DFT results

The reaction Co(CH3)* + Cl* + CH4(g) → Co(CH3)2* + HCl(g) at the added Co atom (originally bonded to 4 Cl) on CoCl2(10-14) with one added CoCl2 unit (1.49 nm² cell) was studied in RPBE//r2SCAN+rVV10 (remark: not checked against measurements; another spin state is close in energy; its electronic state is in doubt), where its reaction energy ΔE for taking up the ligand equals 1.13 eV.

The reaction Mn* + Cl* + Hhfac(g) → Mn(hfac)* + HCl(g) at a top Mn atom (originally bonded to 5 Cl) on (10-14) MnCl<sub>2</sub> (1.58 nm² surface cell) was studied in r2SCAN+rVV10 (remark: not checked against measurements), where its reaction energy ΔE for taking up the ligand equals 0.27 eV.

The reaction GaCl2* + F* + SiCl4(g) → GaCl3* + SiFCl3(g) at a top Ga atom (originally bonded to 3 F and 2 O) on fluorinated β-Ga2O3(010), with 11.6 F per nm² (1.37 nm² cell) was studied in r2SCAN+rVV10 (remark: not checked against measurements; a state may be metastable; the surface is metastable, as it has a lower form), where its reaction energy ΔE for taking up the ligand equals 0.06 eV.

Within HSE06-D3(BJ)//r2SCAN+rVV10, the reaction Sn(CH3)* + F* + Al(CH3)3(g) → Sn(CH3)2* + AlF(CH3)2(g) at a top Sn atom (originally bonded to 5 O and 1 F) on fluorinated rutile SnO<sub>2</sub> (110) facet with 9.3 × 10¹⁴ F atoms/cm² (1.29 nm² surface cell) (remark: not checked against measurements; a state may be metastable; sensitive to the slab's thickness) is found to have a reaction energy ΔE for taking up the ligand of 1.27 eV.

The reaction Al* + en(g) → Al(en)* (en = ethylenediamine) at a top Al atom (originally bonded to 3 O and 3 F) on fluorinated α-Al2O3(0001), with 15.3 F per nm² (1.37 nm² cell) was studied in RPBE//r2SCAN+rVV10 (remark: not checked against measurements), where its reaction energy ΔE for taking up the ligand equals 0.02 eV.

Within rev-vdW-DF2//r2SCAN+rVV10, the reaction Al* + NMe3(g) → Al(NMe3)* at the added Al atom (originally bonded to 5 F) on α-AlF<sub>3</sub>(01-12) with one extra AlF<sub>3</sub> formula unit (1.92 nm² surface cell) (remark: not checked against measurements; a state may be metastable) is found to have a reaction energy ΔE for taking up the ligand of -1.24 eV.

Within r2SCAN+rVV10, the reaction Hf* + F* + Al(CH3)3(g) → Hf(CH3)* + AlF(CH3)2(g) at a top Hf atom (originally bonded to 6 F) on amorphous HfOF<sub>2</sub> model (1.39 nm² surface cell) (remark: not checked against measurements; one site of one small amorphous model) is found to have a reaction energy ΔE for taking up the ligand of 0.23 eV.

The reaction Hf* + F* + HBr(g) → HfBr* + HF(g) at a top Hf atom (originally bonded to 6 F) on amorphous HfF<sub>4</sub> model (1.39 nm² surface cell) was studied in r2SCAN+rVV10 (remark: not checked against measurements; one site of one small amorphous model), where its reaction energy ΔE for taking up the ligand equals 0.17 eV.

The reaction Mg* + Cl* + NH3(g) → Mg(NH2)* + HCl(g) at a top Mg atom (originally bonded to 5 Cl) on (10-14) MgCl<sub>2</sub> (1.56 nm² surface cell) was studied in rev-vdW-DF2//r2SCAN+rVV10 (remark: not checked against measurements), where its reaction energy ΔE for taking up the ligand equals 0.91 eV.

Within RPBE//r2SCAN+rVV10, the reaction Zn* + F* + Sn(acac)2(g) → Zn(acac)* + SnF(acac)(g) at the added Zn atom (originally bonded to 5 F) on ZnF<sub>2</sub>(110) with one added ZnF<sub>2</sub> unit (1.65 nm² surface cell) (remark: not checked against measurements) is found to have a reaction energy ΔE for taking up the ligand of -0.89 eV.

The reaction Zr(acac)* + F* + Sn(acac)2(g) → Zr(acac)2* + SnF(acac)(g) at a top Zr atom (originally bonded to 6 F) on β-ZrF<sub>4</sub> (-111) surface (1.80 nm² surface cell) was studied in ωB97M-V//r2SCAN+rVV10 (remark: not checked against measurements), where its reaction energy ΔE for taking up the ligand equals -0.16 eV.

Within r2SCAN+rVV10, the reaction Fe* + Hacac(g) → Fe(acac)* + H* (on O) at a top Fe atom (originally bonded to 5 O) on bare (01-12) face of alpha-phase Fe<sub>2</sub>O<sub>3</sub> (1.35 nm² surface cell) (remark: not checked against measurements) is found to have a reaction energy ΔE for taking up the ligand of -2.18 eV.

The reaction Mg* + CF3COOH(g) → Mg(CF3COO)* + H* (on O) at a top Mg atom (originally bonded to 5 O) on bare (100) facet of MgO (1.41 nm² surface cell) was studied in r2SCAN+rVV10 (remark: not checked against measurements), where its reaction energy ΔE for taking up the ligand equals -2.06 eV.

Within HSE06-D3(BJ)//r2SCAN+rVV10, the reaction HfCl* + F* + HCl(g) → HfCl2* + HF(g) at a top Hf atom (originally bonded to 5 F and 1 O) on amorphous HfO<sub>2</sub> with 6.7 F/nm² (1.19 nm² surface cell) (remark: not checked against measurements; a state may be metastable; one patch of a glass that a learned potential made; the surface is metastable, as it has a lower form) is found to have a reaction energy ΔE for taking up the ligand of 0.14 eV.

The reaction Zr(acac)2* + F* + Sn(acac)2(g) → Zr(acac)3* + SnF(acac)(g) at a top Zr atom (originally bonded to already come out onto the surface, 6.4 Å from its site, and has 6 F) on F-terminated m-ZrO<sub>2</sub>(-111) (18.0 F nm⁻²) (for a reconstructed variant of the surface, lateral cell area 1.33 nm²) was studied in HSE06-D3(BJ)//r2SCAN+rVV10 (remark: not checked against measurements; crowded by its periodic images; includes a rearrangement of the surface; the surface has many rebuilt forms, and lower ones may exist; the surface is metastable, as it has a lower form), where its reaction energy ΔE for taking up the ligand equals -0.13 eV.

The reaction Ni(HCOO)* + Cl* + HCOOH(g) → Ni(HCOO)2* + HCl(g) at a top Ni atom (originally bonded to 5 Cl) on (10-14) NiCl<sub>2</sub> (1.44 nm² surface cell) was studied in ωB97M-V//r2SCAN+rVV10 (remark: not checked against measurements), where its reaction energy ΔE for taking up the ligand equals 0.30 eV.

Within r2SCAN+rVV10, the reaction Ir* + Hacac(g) → Ir(acac)* + 0.5 H2(g) at the added Ir atom (originally bonded to 3 Ir) on adatom-bearing Ir(111) (1.59 nm² surface cell) (remark: not checked against measurements) is found to have a reaction energy ΔE for taking up the ligand of -2.02 eV.

The reaction Hf(acac)2* + F* + Sn(acac)2(g) → Hf(acac)3* + SnF(acac)(g) at the added Hf atom (originally bonded to 6 F) on HfF<sub>4</sub>(100) with one added HfF<sub>4</sub> unit (1.52 nm² surface cell) was studied in rev-vdW-DF2//r2SCAN+rVV10 (remark: not checked against measurements; a state may be metastable; crowded by its periodic images), where its reaction energy ΔE for taking up the ligand equals -0.35 eV.

The reaction Si* + F* + HNMe2(g) → Si(NMe2)* + HF(g) at a top Si atom (originally bonded to 3 O and 1 F) on amorphous SiO<sub>2</sub> with 4.1 F/nm² (1.45 nm² surface cell) was studied in ωB97M-V//r2SCAN+rVV10 (remark: not checked against measurements; a state may be metastable; one patch of a glass that a learned potential made), where its reaction energy ΔE for taking up the ligand equals 0.67 eV.

The reaction Zn* + NH3(g) → Zn(NH3)* at a top Zn atom (originally bonded to 4 F and 1 O) on fluorinated wurtzite ZnO(10-10), with 11.9 F per nm² (1.34 nm² cell) was studied in RPBE//r2SCAN+rVV10 (remark: not checked against measurements; the surface is metastable, as it has a lower form), where its reaction energy ΔE for taking up the ligand equals -0.42 eV.

Within rev-vdW-DF2//r2SCAN+rVV10, the reaction RuCl2(PMe3)* + PMe3(g) → RuCl2(PMe3)2* at the added Ru atom (originally bonded to 3 Ru) on adatom-bearing Ru(0001) (1.57 nm² surface cell) (remark: not checked against measurements; a state may be metastable; its electronic state is in doubt) is found to have a reaction energy ΔE for taking up the ligand of -1.72 eV.

Within rev-vdW-DF2//r2SCAN+rVV10, the reaction In(hfac)* + Hhfac(g) → In(hfac)2* + H* (on O) at a top In atom (originally bonded to 5 O) on (111)-oriented bixbyite In<sub>2</sub>O<sub>3</sub> with a clean surface (1.78 nm² surface cell) (remark: not checked against measurements; a state may be metastable) is found to have a reaction energy ΔE for taking up the ligand of -1.07 eV.

The reaction Ni* + F* + Sn(acac)2(g) → Ni(acac)* + SnF(acac)(g) at a top Ni atom (originally bonded to 5 F) on (110) NiF<sub>2</sub> (1.20 nm² surface cell) was studied in HSE06-D3(BJ)//r2SCAN+rVV10 (remark: not checked against measurements), where its reaction energy ΔE for taking up the ligand equals -0.86 eV.

Within RPBE//r2SCAN+rVV10, the reaction InBr2* + F* + SiBr4(g) → InBr3* + SiFBr3(g) at a top In atom (originally bonded to 6 F) on (01-12) InF<sub>3</sub> (1.17 nm² surface cell) (remark: not checked against measurements; a state may be metastable) is found to have a reaction energy ΔE for taking up the ligand of -0.28 eV.